OsTa6W5 (Immm) by r2SCAN+rVV10 => bulk modulus 275 GPa
AgIn2AsTe2 (I-4m2) by HSE06 with spin-orbit coupling where it matters, over all directions => mean electron effective mass 0.05 electron masses
double perovskite CaO6Sr2Te(001) surface by DFT-r2SCAN => surface energy 1.24 J/m²
Zr5AlPb2 (I4/mcm) by DFT-r2SCAN => formation energy -0.44 eV per atom
Ni4P3Sc (P4/mmm) by DFT-r2SCAN => volume 12.4 Å³ per atom
AlNi5Sc12 (Immm) by DFT-r2SCAN => density 4.08 g/cm³, energy above competing phases 4 meV/atom, cohesive energy 4.52 eV/atom, states at Fermi level 0.93 per eV per atom
Nb2O13Se4(011) surface (Pc) by DFT-r2SCAN => surface energy 0.48 J/m²
Nb2Sn (P63/mmc) by DFT-r2SCAN => volume 19.1 Å³ per atom